Computed values

Al3NiCo3 (space group R3m), (11-20) facet, film thickness 4.0 Å | DFT-PBEsol | surface energy γ 2.0 J/m²
TaMg2N3 (space group C2/c), (1 1 0) facet, film thickness 14.9 Å | HSEsol (remark: doubtful: it includes the strain energy of another functional's geometry) | surface energy γ 1.6 J/m²
WTi2 (space group P21/m), (0 1 0) facet, film thickness 8.9 Å | SevenNet-0 (machine-learned potential) | surface energy γ 2.3 J/m²
PtCo (space group R3m), (11-20) facet, film thickness 6.7 Å | PET-OMat-S (machine-learned potential) | surface energy γ 2.1 J/m²
Ba2CuO3 (space group Immm), (100) surface, 9.4 Å film | MACE-MPA-0 (machine-learned potential) | surface energy γ 1.1 J/m²
LaPtGa2Al (space group Imm2), (100) surface, 8.5 Å film | BEEF-vdW (remark: doubtful: it includes the strain energy of another functional's geometry) | surface energy γ 1.2 J/m²
BeGeN2 (space group Pna21), (100) surface, 5.1 Å film | PET-MAD-S 1.6 (machine-learned potential) | surface energy γ 1.8 J/m²
HfY5N6 (space group C2/m), (0 1 0) facet, film thickness 5.1 Å | r2SCAN+D3(BJ)-ATM | surface energy γ 2.7 J/m²
YGeS (space group I4/mmm), (1 0 0) facet, film thickness 3.7 Å | rev-vdW-DF2 (remark: doubtful: it includes the strain energy of another functional's geometry) | surface energy γ 1.0 J/m²
Sn2Ni3Cu2 (space group Cm), (0 1 0) facet, film thickness 5.8 Å | HISS (remark: doubtful: it includes the strain energy of another functional's geometry) | surface energy γ 1.1 J/m²
Ga2Ti2Y (space group I4/mmm), (1 0 0) facet, film thickness 8.0 Å | DFT-PBEsol | surface energy γ 1.8 J/m²
SnZrBr6 (space group R-3), (11-20) surface, 10.2 Å film | HISS (remark: doubtful: it includes the strain energy of another functional's geometry) | surface energy γ 0.1 J/m²
Fe3Al5 (space group P4/mmm), (110) surface, 10.4 Å film | DFT (LDA) (remark: doubtful: it includes the strain energy of another functional's geometry) | surface energy γ 2.3 J/m²
CaY3Bi4 (space group P2/c), (010) surface, 8.8 Å film | r2SCAN+SOC (remark: doubtful: it includes the strain energy of another functional's geometry) | surface energy γ 0.8 J/m²
Zr3Ir2AuAl3 (space group P-62m), (10-10) surface, 12.6 Å film | PET-MAD-S 1.6 (machine-learned potential) | surface energy γ 2.2 J/m²
Ag2K2GeS4 (space group Fddd), (0 0 1) facet, film thickness 10.4 Å | DFT-HSE06 | surface energy γ 0.2 J/m²
In2CuAu6 (space group P42/mnm), (1 0 0) facet, film thickness 8.8 Å | AM05 (remark: doubtful: it includes the strain energy of another functional's geometry) | surface energy γ 1.3 J/m²
Au6HfMg5 (space group C2/m), (1 0 0) facet, film thickness 13.9 Å | MACE-MPA-0 (machine-learned potential) | surface energy γ 0.7 J/m²
TiWNb2O8 (space group Cmmm), (0 1 0) facet, film thickness 6.9 Å | DFT-HSE06 (remark: doubtful: it includes the strain energy of another functional's geometry) | surface energy γ 1.0 J/m²
Li2O (space group P42/mnm), (1 0 1) facet, film thickness 10.0 Å | DFT-PBEsol | surface energy γ 0.9 J/m²
Nb6CN2 (space group P-31m), (10-10) facet, film thickness 4.6 Å | DFT-HSE06 (remark: doubtful: it includes the strain energy of another functional's geometry) | surface energy γ 2.7 J/m²
SnPtY (space group P-62m), (10-10) facet, film thickness 6.4 Å | DFT-HSE06 (remark: doubtful: it includes the strain energy of another functional's geometry) | surface energy γ 1.4 J/m²
KInS (space group Cmcm), (001) surface, 9.0 Å film | DFT-HSE06 (remark: doubtful: it includes the strain energy of another functional's geometry) | surface energy γ 0.2 J/m²
ordered Zr0.5Ti0.5MoC2 (space group C2/m), (0 1 0) facet, film thickness 4.6 Å | HISS (remark: doubtful: it includes the strain energy of another functional's geometry) | surface energy γ 3.4 J/m²